First-principles data

* Ag5 Ca4 Cu2 [P2/m]: r²SCAN electric field gradient V_zz at Cu 4.44 ×10²¹ V/m², EFG asymmetry parameter η at the Cu site 0.21, unsigned quadrupole coupling constant (QCC) of Cu 23.6 MHz, highest zero-field quadrupole resonance frequency of the Cu nuclei 11.9 MHz